Calculated properties

Crystal & Symmetry & System & Functional & Result \\
\hline
Sc4AsSe3 & P63/mmc & spin-orbit: if heavy & phonons alone in r²SCAN, at 300 K & resistivity due to phonon scattering at room temperature, calculated with the r2SCAN functional and any correction for spin-orbit interaction 31.13 uOhm cm; electron mean free path λ at room temperature (r2SCAN, with any SOC correction) 7.5 nm \\
Mg₂InH & P4/nmm & spin-orbit: if heavy & phonons alone in r²SCAN, at 300 K & resistivity due to phonon scattering at room temperature, calculated with the r2SCAN functional and any correction for spin-orbit interaction 10.77 uOhm cm; electron mean free path λ at room temperature (r2SCAN, with any SOC correction) 12.2 nm \\
Sc₅As₂Te₄ & P2/m & spin-orbit: if heavy & the Boltzmann equation for a metal (on r²SCAN's electron-phonon coupling, with PBEsol's spin-orbit correction) & resistivity due to phonon scattering at room temperature, calculated with the r2SCAN functional and any correction for spin-orbit interaction 37.86 uOhm cm; ρ_el-ph (T = 300 K, lowest-resistivity direction) 25.19 uOhm cm; ratio of the resistivity along the least conductive direction to that along the most conductive 7.91; electron mean free path λ at room temperature (r2SCAN, with any SOC correction) 11.2 nm; electron Drude lifetime τ_D at room temperature from r2SCAN, with spin–orbit correction if any 25.9 fs; electrical resistivity of a square nanowire 8 nm wide at room temperature (r2SCAN, with any SOC correction) 44.0 uOhm cm \\
ScZr₂N₃ & P4/nmm & spin-orbit: if heavy & phonons alone in r²SCAN, at 300 K & resistivity due to phonon scattering at room temperature, calculated with the r2SCAN functional and any correction for spin-orbit interaction 17.26 uOhm cm; electron mean free path λ at room temperature (r2SCAN, with any SOC correction) 6.3 nm \\
ScTe₂ & P-3m1 & spin-orbit: if heavy & the Boltzmann equation for a metal (on r²SCAN's electron-phonon coupling, with PBEsol's spin-orbit correction) & resistivity due to phonon scattering at room temperature, calculated with the r2SCAN functional and any correction for spin-orbit interaction 49.37 uOhm cm; ρ_el-ph (T = 300 K, lowest-resistivity direction) 39.63 uOhm cm; ratio of the resistivity along the least conductive direction to that along the most conductive 2.45; electron mean free path λ at room temperature (r2SCAN, with any SOC correction) 4.3 nm; electron Drude lifetime τ_D at room temperature from r2SCAN, with spin–orbit correction if any 7.8 fs; electrical resistivity of a square nanowire 8 nm wide at room temperature (r2SCAN, with any SOC correction) 58.0 uOhm cm \\
Nb₅As₄Se & P-6m2 & spin-orbit: if heavy & phonons alone in r²SCAN, at 300 K & resistivity due to phonon scattering at room temperature, calculated with the r2SCAN functional and any correction for spin-orbit interaction 26.92 uOhm cm; electron mean free path λ at room temperature (r2SCAN, with any SOC correction) 12.6 nm \\
Ta₂W₂Mo₂C₃N₃ & Imm2 & spin-orbit: if heavy & the Boltzmann equation for a metal (on r²SCAN's electron-phonon coupling, with PBEsol's spin-orbit correction) & resistivity due to phonon scattering at room temperature, calculated with the r2SCAN functional and any correction for spin-orbit interaction 12.35 uOhm cm; minimum over directions of the phonon-limited resistivity ρ at room temperature (r2SCAN, with SOC correction if any) 8.81 uOhm cm; resistivity anisotropy ρ_max/ρ_min (r2SCAN, with any spin-orbit correction) 3.41; electron mean free path λ at room temperature (r2SCAN, with any SOC correction) 28.4 nm; electron Drude lifetime τ_D at room temperature from r2SCAN, with spin–orbit correction if any 49.3 fs; electrical resistivity of a square nanowire 8 nm wide at room temperature (r2SCAN, with any SOC correction) 22.0 uOhm cm \\
HfZrN2 & P63/mmc & spin-orbit: if heavy & the Boltzmann equation for a metal (on r²SCAN's electron-phonon coupling, with PBEsol's spin-orbit correction) & resistivity due to phonon scattering at room temperature, calculated with the r2SCAN functional and any correction for spin-orbit interaction 39.20 uOhm cm; ρ_el-ph (T = 300 K, lowest-resistivity direction) 22.97 uOhm cm; ratio of the resistivity along the least conductive direction to that along the most conductive 2.64; electron mean free path λ at room temperature (r2SCAN, with any SOC correction) 23.1 nm; electron Drude lifetime τ_D at room temperature from r2SCAN, with spin–orbit correction if any 44.6 fs; electrical resistivity of a square nanowire 8 nm wide at room temperature (r2SCAN, with any SOC correction) 56.4 uOhm cm \\
Lu₃NiC₄ & Immm & spin-orbit: if heavy & the Boltzmann equation for a metal (on r²SCAN's electron-phonon coupling, with PBEsol's spin-orbit correction) & resistivity due to phonon scattering at room temperature, calculated with the r2SCAN functional and any correction for spin-orbit interaction 43.95 uOhm cm; ρ_el-ph (T = 300 K, lowest-resistivity direction) 26.28 uOhm cm; ratio of the resistivity along the least conductive direction to that along the most conductive 3.98; electron mean free path λ at room temperature (r2SCAN, with any SOC correction) 7.3 nm; electron Drude lifetime τ_D at room temperature from r2SCAN, with spin–orbit correction if any 15.0 fs; electrical resistivity of a square nanowire 8 nm wide at room temperature (r2SCAN, with any SOC correction) 35.0 uOhm cm \\
Sc3SiSe2 & Immm & spin-orbit: if heavy & phonons alone in r²SCAN, at 300 K & resistivity due to phonon scattering at room temperature, calculated with the r2SCAN functional and any correction for spin-orbit interaction 19.16 uOhm cm; electron mean free path λ at room temperature (r2SCAN, with any SOC correction) 10.5 nm \\
KIn₂Sb₂ & R-3m & spin-orbit: if heavy & the Boltzmann equation for a metal (on r²SCAN's electron-phonon coupling, with PBEsol's spin-orbit correction) & resistivity due to phonon scattering at room temperature, calculated with the r2SCAN functional and any correction for spin-orbit interaction 102.20 uOhm cm; ρ_el-ph (T = 300 K, lowest-resistivity direction) 74.91 uOhm cm; ratio of the resistivity along the least conductive direction to that along the most conductive 5.03; electron mean free path λ at room temperature (r2SCAN, with any SOC correction) 5.7 nm; electron Drude lifetime τ_D at room temperature from r2SCAN, with spin–orbit correction if any 12.5 fs; electrical resistivity of a square nanowire 8 nm wide at room temperature (r2SCAN, with any SOC correction) 114.7 uOhm cm \\
CaF2-type NiSi₂ & - & spin-orbit: if heavy & phonons alone in r²SCAN, at 300 K & resistivity due to phonon scattering at room temperature, calculated with the r2SCAN functional and any correction for spin-orbit interaction 11.69 uOhm cm; electron mean free path λ at room temperature (r2SCAN, with any SOC correction) 14.0 nm \\
Na11Ca2Sc2As3 & P-3m1 & spin-orbit: if heavy & phonons alone in r²SCAN, at 300 K & resistivity due to phonon scattering at room temperature, calculated with the r2SCAN functional and any correction for spin-orbit interaction 8.62 uOhm cm; electron mean free path λ at room temperature (r2SCAN, with any SOC correction) 25.3 nm \\
ordered Zr₀.₅Ti₀.₅B₂ & P6/mmm & spin-orbit: if heavy & phonons alone in r²SCAN, at 300 K & resistivity due to phonon scattering at room temperature, calculated with the r2SCAN functional and any correction for spin-orbit interaction 5.89 uOhm cm; electron mean free path λ at room temperature (r2SCAN, with any SOC correction) 42.1 nm \\
YZrB₄ & P6/mmm & spin-orbit: if heavy & phonons alone in r²SCAN, at 300 K & resistivity due to phonon scattering at room temperature, calculated with the r2SCAN functional and any correction for spin-orbit interaction 9.25 uOhm cm; electron mean free path λ at room temperature (r2SCAN, with any SOC correction) 15.4 nm \\
Mg₂AuIn & P4/mmm & spin-orbit: if heavy & the Boltzmann equation for a metal (on r²SCAN's electron-phonon coupling, with PBEsol's spin-orbit correction) & resistivity due to phonon scattering at room temperature, calculated with the r2SCAN functional and any correction for spin-orbit interaction 8.83 uOhm cm; ρ_el-ph (T = 300 K, lowest-resistivity direction) 7.91 uOhm cm; ratio of the resistivity along the least conductive direction to that along the most conductive 1.45; electron mean free path λ at room temperature (r2SCAN, with any SOC correction) 12.0 nm; electron Drude lifetime τ_D at room temperature from r2SCAN, with spin–orbit correction if any 8.9 fs; electrical resistivity of a square nanowire 8 nm wide at room temperature (r2SCAN, with any SOC correction) 13.8 uOhm cm \\
Mg₂InH₂ & I4/mmm & spin-orbit: if heavy & phonons alone in r²SCAN, at 300 K & resistivity due to phonon scattering at room temperature, calculated with the r2SCAN functional and any correction for spin-orbit interaction 9.37 uOhm cm; electron mean free path λ at room temperature (r2SCAN, with any SOC correction) 15.9 nm \\
Pt₇Te₂Se₆ & P-3m1 & spin-orbit: if heavy & the Boltzmann equation for a metal (on r²SCAN's electron-phonon coupling, with PBEsol's spin-orbit correction) & resistivity due to phonon scattering at room temperature, calculated with the r2SCAN functional and any correction for spin-orbit interaction 33.61 uOhm cm; ρ_el-ph (T = 300 K, lowest-resistivity direction) 24.16 uOhm cm; ratio of the resistivity along the least conductive direction to that along the most conductive 6.40; electron mean free path λ at room temperature (r2SCAN, with any SOC correction) 5.4 nm; electron Drude lifetime τ_D at room temperature from r2SCAN, with spin–orbit correction if any 10.2 fs; electrical resistivity of a square nanowire 8 nm wide at room temperature (r2SCAN, with any SOC correction) 35.0 uOhm cm \\
ScZrPd₆ & Fm-3m & spin-orbit: if heavy & phonons alone in r²SCAN, at 300 K & resistivity due to phonon scattering at room temperature, calculated with the r2SCAN functional and any correction for spin-orbit interaction 5.59 uOhm cm; electron mean free path λ at room temperature (r2SCAN, with any SOC correction) 45.3 nm \\
Y₄GaSe₃ & Cmcm & spin-orbit: if heavy & phonons alone in r²SCAN, at 300 K & resistivity due to phonon scattering at room temperature, calculated with the r2SCAN functional and any correction for spin-orbit interaction 56.24 uOhm cm; electron mean free path λ at room temperature (r2SCAN, with any SOC correction) 3.7 nm \\
Ca2Zr3C2O3 & R-3m & spin-orbit: if heavy & phonons alone in r²SCAN, at 300 K & resistivity due to phonon scattering at room temperature, calculated with the r2SCAN functional and any correction for spin-orbit interaction 23.25 uOhm cm; electron mean free path λ at room temperature (r2SCAN, with any SOC correction) 13.7 nm \\